r²SCAN predicts that a neutral Cd-on-Zn antisite in Mg3CdZn2O6 (C222) (24-atom cell) has a mean outward shift of the defect site's first shell of neighbours of 0.165 Å and a largest shift of a host atom of 0.181 Å.

HSE predicts that a sheet of Bi2SSeI2 (remark: doubtful) has an ionization energy of 6.61 eV.

r²SCAN+SOC predicts that Ca2 La1 N2 (R-3m, #166) has a volume of 22.3 Å³/atom.

PET-OMat-S (machine-learned potential) predicts that Al3 Co3 Li3 Nb2 Ta1 (Cc, #9) has an energy of formation of -0.17 eV/atom.